DFT results

We ran r2SCAN on HSE06 geometries on a complex of O in an interstitial position and a substitutional Pt dopant in diamond cubic elemental silicon [Fd-3m, No. 227] (charge -1, spin 1/2, about Cs symmetry, nucleus: Pt with 4 Si at 2.29 to 2.34 Å, part of the defect and with the most spin) (remark: transition-metal guests' couplings missed their lab check; sensitive to the k-mesh; much of the isotropic part may be the PAW potential's error; rough, as it's sensitive to the k-mesh; the orbital term is left out, and may be large; in a test radical the isotropic part was over 25% off the all-electron value) and found that its isotropic ¹⁹⁵Pt hyperfine coupling constant A_iso is -469 MHz.
We ran PBEsol on HSE06 geometries on Pt in an interstitial position in alpha-quartz silicon(IV) oxide (charge +1, spin 1/2, about C2 symmetry, nucleus: Pt with 2 O at 2.05 Å, part of the defect and with the most spin) (remark: transition-metal guests' couplings missed their lab check; much of the isotropic part may be the PAW potential's error; the orbital term is left out, and may be large) and found that its isotropic ¹⁹⁵Pt hyperfine coupling constant A_iso is 8052 MHz.